We ran PBEsol on the (11-20) face of YbPt$_2$B in P6$_2$22 (d$_{slab}$ = 6.2 Å) and found that its WF is 3.98 eV.
When Y$_2$Co$_4$Si$_3$P in P4mm is calculated with HISS, the electronic DOS in a window of about ±0.4 eV centered on the Fermi energy is 0.265 states/eV per atom and the largest on-site spin moment is 0.907 μB.
When N$_{\mathrm{C}}$ in Hf$_4$ZrC$_4$ in I4/m (1/16 substitution) is calculated with HSE06 (remark: doubtful: it includes the strain energy of another functional's geometry), the substitution energy is -1.76 eV.
When the (100) face of Mg$_3$Ag$_2$Ga$_9$ in C2/m (d$_{slab}$ = 12.0 Å) is calculated with WC (remark: doubtful), the electronic DOS in a window of about ±0.2 eV centered on the Fermi energy is 0.347 states/eV per atom.
We ran PBEsol on K$_{\mathrm{La}}$ in MgLa$_2$Rh$_3$Ge$_4$ in P-4m2 (1/8 substitution) and found that its electronic DOS in a window of about ±0.4 eV centered on the Fermi energy is 0.619 states/eV per atom.
When the (100) face of NiAgCu$_2$ in I4/mmm (d$_{slab}$ = 7.5 Å) is calculated with PBEsol, the WF is 4.70 eV.
When the (100) face of CoNi$_2$Au$_3$Sn$_6$ in C2/m (d$_{slab}$ = 19.0 Å) is calculated with r2SCAN, the computed bandgap is 0.00 eV.
We ran HSE06 on Cs$_4$CaF$_5$ in I4/m and found that its electronic DOS in a window of about ±0.4 eV centered on the Fermi energy is 0.128 states/eV per atom.
We ran r2SCAN on Nb$_{\mathrm{Zr}}$ in ZrMoSi$_4$C$_6$ in Pmm2 (1/4 substitution) and found that its electronic DOS in a window of about ±0.4 eV centered on the Fermi energy is 0.210 states/eV per atom.
When the (11-20) face of CoAuIn in P3m1 (d$_{slab}$ = 8.9 Å) is calculated with MACE-MPA-0 (machine-learned potential), the surface formation energy is 0.53 J m-2.
We ran PET-OMat-S+D3(BJ) (machine-learned potential) on the (11-20) face of BaVF$_6$ in R-3 (d$_{slab}$ = 7.4 Å) and found that its surface formation energy is 0.30 J m-2.
We ran HSE06 on Sr$_2$TaNO$_3$ in Cmcm and found that its formation energy is -2.60 eV per atom.
When In$_{\mathrm{P}}^{0}$ in ordered InP$_{0.25}$As$_{0.5}$Sb$_{0.25}$ in P-42m (32-atom simulation cell) is calculated with r2SCAN, the average nearest-neighbor outward relaxation at the defect site is 0.182 angstrom and the largest host-atom relaxation distance is 0.258 angstrom.
When Y$_{\mathrm{Ti}}$ in geikielite (magnesium titanate) in R-3 (1/8 substitution) is calculated with MS1, the total magnetic moment per cell is 1 μB and the largest on-site spin moment is 0.112 μB.
When ordered Bi$_2$Te$_{0.5}$Se$_{2.5}$ in Cm is calculated with rVV10, the volume is 31.4 Å³/atom.
We ran r2SCAN on LiUFe$_4$P$_4$ in Cmmm and found that its θ$_D$ from elastic constants is 529.1 K.
We ran r2SCAN on Ta$_{\mathrm{Nb}}^{0}$ in Ta$_4$Nb$_2$C$_3$ in P31m (27-atom simulation cell) and found that its electronic DOS in a window of about ±0.4 eV centered on the Fermi energy is 0.261 states/eV per atom.
We ran PET-OMat-S (machine-learned potential) on He$_{\mathrm{i}}^{0}$ in WPt$_6$Zn in P4/mmm (32-atom host supercell, chemical potentials taken from the elemental phases) and found that its formation enthalpy is 3.14 eV.
When the (100) surface of CaRuSn in P4/nmm (9.0 Å film) is calculated with r²SCAN+rVV10, the electronic DOS in a window of about ±0.2 eV centered on the Fermi energy is 0.539 states/eV per atom.
We ran PBEsol on a freestanding sheet of MnCr$_2$O$_8$ and found that its ionization energy is 8.26 eV.
We ran HSE12 on the (10-10) face of Au$_6$GeBi$_2$ in P-3m1 (d$_{slab}$ = 10.1 Å) and found that its WF is 4.60 eV.
We ran HSE06 on ordered GaP$_{0.625}$Sb$_{0.375}$ in R3 and found that its computed largest spacing between adjacent energy levels near the Fermi level is 0.244 eV and its computed ε(lowest unoccupied) − ε(highest occupied) is 0.244 eV.
We ran PBEsol on the (11-20) surface of Pd2NiGe4 in R-3m (9.6 Å film) and found that its computed bandgap is 0.00 eV.
When V$_{\mathrm{N}}^{0}$ (next to 6 Hf) in ScIn$_2$Hf$_4$N$_7$ in C2/m (28-atom host supercell, chemical potentials taken from the elemental phases) is calculated with PBEsol, the formation enthalpy is 4.63 eV.
We ran HSEsol on the (010) face of LiAuP$_2$ in C2/m (d$_{slab}$ = 4.8 Å) and found that its computed bandgap is 1.84 eV.
We ran MS1 on V$_{\mathrm{Sb}}^{0}$ in SrAu$_4$Sb in F-43m (24-atom host supercell, chemical potentials taken from the elemental phases) (remark: doubtful: it includes the strain energy of another functional's geometry) and found that its formation enthalpy is 0.19 eV.
When the (101) face of IrNi$_5$Zn$_4$ in P4/mmm (d$_{slab}$ = 5.2 Å) is calculated with HSE06 (remark: doubtful: it includes the strain energy of another functional's geometry), the surface formation energy is 1.92 J m-2.
When F$_{\mathrm{O}}$ (2-fold site) in BaVO$_3$Cl in Pnma (1/24 substitution) is calculated with PBEsol (remark: doubtful: the cell isn't fully relaxed), the total magnetic moment per cell is 0.999 μB and the largest on-site spin moment is 0.419 μB.
When the (100) face of FrLiMgTe$_2$ in I-4m2 (d$_{slab}$ = 6.9 Å) is calculated with HSE06, the surface formation energy is 0.43 J m-2.
We ran r2SCAN on La$_3$FeC$_3$ in Cmcm and found that its magnetization M is 0.23 μB per atom.
When the (11-20) face of SrCeN$_2$ in R-3m (d$_{slab}$ = 10.8 Å) is calculated with TASK, the ionization energy is 1.77 eV.
We ran PBEsol on Pb substituting for Hf in HfSiO4 in I41/amd (1 in 6) and found that its computed largest spacing between adjacent energy levels near the Fermi level is 1.884 eV and its computed ε(lowest unoccupied) − ε(highest occupied) is 1.884 eV. Experiment gives undoped HfSiO4 (amorphous) a band gap of 6.0 eV.